Computed values

Q: What does r2SCAN+rVV10 give for CsSnAsTe [Pmn21]?
A: The magnetic moment is 0.00 μB per atom.

Q: What does DFT (r2SCAN) give for BaLa$_3$SbTe$_3$ [P4/mmm]?
A: The magnetic moment is 0.00 μB per atom.

Task: estimate the DFT (r2SCAN) result for Ag$_{10}$Si$_4$O$_{13}$ [P$\bar{1}$].
Answer: magnetic moment 0.00 μB per atom

Q: What does DFT (r2SCAN) give for Ba$_3$PtZrSe$_2$S$_4$ [Cc]?
A: The magnetic moment is 0.00 μB per atom.

Q: What does hybrid DFT (HSE06) give for Ba$_2$Ge$_3$SiO$_{10}$ [Pc]?
A: The magnetic moment is 0.00 μB per atom.

Q: What does DFT (r2SCAN) give for TaW$_2$Al [P4/nmm]?
A: The magnetic moment is 0.00 μB per atom.

Q: What does DFT (r2SCAN) give for monoclinic La4CrTiRu2O12 [P21/c, no. 14] (remark: the magnetic order is undecided)?
A: The magnetic moment is 0.00 μB per atom.

Q: What does DFT (r2SCAN) give for RuOsSi$_2$ [P2$_1$]?
A: The magnetic moment is 0.00 μB per atom.

Q: What does DFT (r2SCAN) give for Th2O2S [P-3m1]?
A: The magnetic moment is 0.00 μB per atom.

Q: What does DFT (r2SCAN) give for La$_9$Ir$_2$In$_8$ [Cmmm]?
A: The magnetic moment is 0.00 μB per atom.

Task: estimate the DFT (r2SCAN) result for Ta6W7InSb2 [P4/mmm].
Answer: magnetic moment 0.00 μB per atom

Task: estimate the DFT-PBEsol result for Ti9O2N8 [R-3m].
Answer: magnetic moment 0.00 μB per atom

Task: estimate the DFT (r2SCAN) result for Y$_2$S$_3$ (yttrium sulfide) [Pnma].
Answer: magnetic moment 0.00 μB per atom

Q: What does DFT (r2SCAN) give for CaSi(BO3)2 [R-3]?
A: The magnetic moment is 0.00 μB per atom.

Q: What does DFT (r2SCAN) give for LaNiAl [P$\bar{6}$2m]?
A: The magnetic moment is 0.00 μB per atom.

Q: What does DFT (r2SCAN) give for YPd$_2$Sb [Fm$\bar{3}$m]?
A: The magnetic moment is 0.00 μB per atom.

Task: estimate the DFT (LDA) result for RbSc2Hf5N8 [R-3m].
Answer: magnetic moment 0.00 μB per atom

Q: What does DFT (r2SCAN) give for CaLaAlO4 [I4mm]?
A: The magnetic moment is 0.00 μB per atom.

Q: What does DFT (r2SCAN) give for ZnTaReON$_3$ [P$\bar{4}$m2]?
A: The magnetic moment is 0.00 μB per atom.

Q: What does DFT (r2SCAN) give for Mn$_3$Pd$_6$Pb [C2/m]?
A: The magnetic moment is 0.00 μB per atom.

Task: estimate the r2SCAN+rVV10 result for LiMgVO$_4$ [Cmcm].
Answer: magnetic moment 0.00 μB per atom

Task: estimate the r2SCANh result for Al$_4$Ge$_3$O$_{12}$ [P2$_1$2$_1$2].
Answer: magnetic moment 0.00 μB per atom

Task: estimate the r2SCAN+U result for FeSn(BO$_3$)$_2$ [R$\bar{3}$].
Answer: magnetic moment 0.00 μB per atom

Q: What does DFT (r2SCAN) give for ScTi3S6 [P-1]?
A: The magnetic moment is 0.00 μB per atom.

Q: What does r2SCAN+rVV10 give for Li4In6Se11 [C2]?
A: The magnetic moment is 0.00 μB per atom.

Task: estimate the r2SCAN+U result for YBi$_3$O$_6$ [I$\bar{4}$2m].
Answer: magnetic moment 0.00 μB per atom

Q: What does DFT (r2SCAN) give for Na8Ba3SrMg4(PO4)8 [P-1]?
A: The magnetic moment is 0.00 μB per atom.

Q: What does r2SCAN+rVV10 give for PdGe$_2$ [Pa$\bar{3}$]?
A: The magnetic moment is 0.00 μB per atom.

Task: estimate the revTPSS result for NaSrPd$_4$Si$_4$ [P4/mmm].
Answer: magnetic moment 0.00 μB per atom

Q: What does DFT (r2SCAN) give for W$_{18}$C$_{19}$ [P$\bar{6}$]?
A: The magnetic moment is 0.00 μB per atom.

Q: What does r2SCAN+U+rVV10 give for Ni$_4$MnRe$_2$As$_4$TeO$_{26}$ [P3] (remark: the magnetic order is undecided)?
A: The magnetic moment is 0.08 μB per atom.

Q: What does DFT-PBEsol give for PdSi9 [R-3m]?
A: The magnetic moment is 0.00 μB per atom.